crystal  space group  system  method  azimuthally averaged tensile surface stress [N/m]
hexagonal Gd2O3  P-3m1  (0001) surface, ending in O over Gd  r2SCAN meta-GGA  4.1
Sn4Te5  P-3m1  (10-10) surface, ending in Te (out of SnTe2) over SnTe (out of SnTe2) and Sn2Te  r2SCAN+rVV10  0.4
SnCoTm(101)  Pnma, #62  TmSn-terminated, with Tm beneath  r2SCAN meta-GGA  1.0
Rh2CeP2(112)  P4/nmm, #129  Rh-terminated, with P beneath  r2SCAN meta-GGA  2.2
Ga2AuTi(001)  P4/mmm, #123  terminated by half a layer of Ga, with TiAu beneath  r2SCAN meta-GGA  1.0
euclase (BeAlSiO5H)  -  (010) facet, BeOH-terminated, with O beneath  r2SCAN meta-GGA  -1.1
Ir2WTi3(010)  Cmmm, #65  TiIr-terminated, with TiW beneath  r2SCAN meta-GGA  2.4
orthorhombic CaF2(001)  -  F-terminated, with Ca beneath  r2SCAN meta-GGA  -0.5
Y5LaS6(131)  C2/m, #12  Y5LaS6-terminated, with Y5LaS6 beneath  r2SCAN meta-GGA  1.9
CuRh4Sc3(0001)  R-3m, #166  terminated by half a layer of Cu, with Rh beneath  r2SCAN meta-GGA  0.5
Na2Cu(SO4)2·2H2O(010)  P21/c, #14  H-terminated, with O beneath  r2SCAN meta-GGA  0.4
TiTe4(100)  P4/mcc, #124  Te-terminated, with Te and Ti beneath  r2SCAN+rVV10  -0.4
Sc5Sb4Te(100)  I4/m, #87  ScSb-terminated, with ScSb and ScTe beneath  r2SCAN+rVV10  1.0
ScO(010)  Pmmn, #59  terminated by half a layer of ScO, with O beneath  r2SCAN meta-GGA  -0.3
Zr3ScN(110)  Pm-3m, #221  terminated by half a layer of Zr, with ScZrN beneath  r2SCAN meta-GGA  1.1
AlFe6Si(112)  P4/mmm, #123  AlFe6Si-terminated, with AlFe6Si beneath  r2SCAN meta-GGA  2.6
CdCu2SiSeS3(010)  Cm, #8  Cu-terminated, with S beneath  r2SCAN meta-GGA  0.0
GaCuZr(0001)  P63/mmc, #194  terminated by half a layer of Zr, with CuGa beneath  r2SCAN meta-GGA  -0.5
KSi2P3(11-1)  C2/c, #15  terminated by 2 P, with Si and 2 P beneath  r2SCAN meta-GGA  1.0
GdTlTe2(0001)  R-3m, #166  terminated by half a layer of Tl, with Te beneath  r2SCAN+rVV10  0.2
Pd4BaB(001)  Pnma, #62  Pd-terminated, with Ba beneath  r2SCAN meta-GGA  0.5
AlZn2CuS4(001)  I-42m, #121  terminated by half a layer of Zn, with 2 S beneath  r2SCAN meta-GGA  -0.3
Sr2CaSn5  Cmcm  (111) surface, ending in Ca over Sr  r2SCAN meta-GGA  0.4
La2InSi2  Pbam  (110) surface, ending in In over Si  r2SCAN meta-GGA  0.8